| Formula | Case | Method | Remark | Interatomic F-S distance in the activated complex (bond cleaved by the reaction) [Å] | Lower bound on ν‡, the imaginary frequency at the saddle point [cm^-1] |
|---|---|---|---|---|---|
| pristine Cu(111) surface | etch step SF6(g) → F (on 2 Cu) + F (on 3 Cu) + SF4 (on 1 Cu), where the SF4 is held only through its F, with no bond from its S to the surface (SF6 breaking its S-F bond), 0.88 nm² surface cell | r2SCAN+rVV10 | a structure isn't fully relaxed | 1.74 | 379 |
| clean NiAl(110) slab | etch step SF6(g) → 2 F (each on 1 Al) + SF4 (on 1 Ni), where the SF4 is held only through its F, with no bond from its S to the surface (SF6 breaking its S-F bond), 0.92 nm² surface cell | r2SCAN+rVV10 | a structure isn't fully relaxed | 1.84 | 383 |